First-principles data

According to r2SCAN, the (101̄0) hexagonal InMgLa surface [P6₃/mmc] has an electron work function of 3.66 eV.
At the r2SCAN level, tetragonal Al₂RhOs [I4/mmm] shows a cell volume per atom of 13.3 Å³/atom.
According to r2SCAN, Li11Co2N7 [P1] has a maximum on-site magnetic moment of 1.21 Bohr magnetons, a saturation magnetization of 0.00 T and an energy advantage of parallel spin alignment over the best alternative arrangement of -17.2 meV per magnetic atom.
According to r²SCAN+rVV10, rhombohedral Cd₂Ba₃O₃Se₂ [R3m] has a formation energy from the elements of -2.06 eV per atom.
At the r²SCAN+U level, tetragonal TiCrF₆ [I4/mmm] shows a mean potential for potassium intercalation of 2.82 V.
At the PBE level, tetragonal Ga₂V₅Ge [I4/mcm] (treated as non-magnetic) shows a modulus of elasticity in shear of 86 GPa and a Young's modulus of elasticity of 219 GPa.
At the r2SCAN level, triclinic La₃AsO₆ [P1] shows a total magnetic moment per atom of 0.00 μ_B/atom.
According to PBE, Tm3Co3Ni4B2 [R3m] has a formation energy from the elements of -0.51 eV per atom.
According to r2SCAN, trigonal lithium aluminium sulfate [P3] has a density of 1.94 g/cm³, an energy relative to competing phases of 133 meV per atom and an energy of cohesion of 4.71 eV per atom.
According to r²SCAN+U, tetragonal MoCr₂O₆ [P4₂/mnm] has a density of 5.29 g/cm³ and an energy relative to competing phases of 12 meV per atom.
According to PBE, La2Rh5B4 [Fmmm] has a formation energy from the elements of -0.69 eV per atom.
According to r2SCAN, hexagonal Al₂Ti₄Zr₃ [P6₃/mmc] has a maximum on-site magnetic moment of 0.64 Bohr magnetons, a saturation magnetization of 0.10 T and an abs(P(EF)) of 14 %.
At the G0W0 with the Bethe-Salpeter equation (from r²SCAN) level, SrBPO5 [P3121] shows a computed optical bandgap at the G0W0/BSE level of 8.27 eV, a lowest zero-momentum exciton energy EX (G0W0/BSE) of 8.27 eV and a computed exciton binding energy Eb accounted for in the optical band gap of 0.70 eV.
At the r2SCAN level, hexagonal AlMg₂B₂ [P6̄m2] shows a density of 2.39 g/cm³, an energy relative to competing phases of 57 meV per atom, an energy of cohesion of 3.94 eV per atom and an electronic DOS g(EF) of 0.25 per eV per atom.
According to r²SCAN+rVV10, monoclinic CuKRb₂Cl₆ [P2₁/c] has a density of 2.87 g/cm³, an energy relative to competing phases of 45 meV per atom and an energy of cohesion of 3.09 eV per atom.
According to PBEsol+DMFT at 600 K, tetragonal Mn₅Sr₅O₁₃ [P4/m] (double counting: following, kelvin: 600) has a magnetic-ion contribution to the states at the poorer edge of that gap of 54 %.
At the PBE level, monoclinic Cr₃KSe₃S₂ [P2₁/m] shows a cell volume per atom of 20.9 Å³/atom.
At the r2SCAN level, orthorhombic nickel(III) oxide hydroxide [Pmn2₁] shows a total magnetic moment per atom of 0.25 μ_B/atom.
At the r2SCAN level, tetragonal AuTlS₂ [P4bm] shows a computed smallest direct band-gap energy Eg,dir of 0.78 eV.
At the r2SCAN level, La4Mn3O12 [Im-3m] shows a density of 6.79 g/cm³ and an energy of cohesion of 6.04 eV per atom.
At the r2SCAN level, Li4ZnIrO6 [Cm] shows a total magnetic moment per atom of 0.00 μ_B/atom.
At the PBE level, KAlSi3O8 [P3] (compare: structure) shows a V_atom (PBE) of 15.33 Å³/atom and a GGA-PBE formation energy E_form of -2.780 eV per atom. Experimentally, KAlSi3O8 (K-feldspar) has a formation enthalpy of -3971 kJ/mol.
At the PBE level, tetragonal ErSbTe [P4/nmm] (remark: 4f moments left out) shows a total magnetic moment per atom of 0.00 μ_B/atom.
According to r²SCAN+U, triclinic Cr₂Fe₄Sr₂O₁₁ [P1] has a formation energy from the elements of -2.21 eV per atom.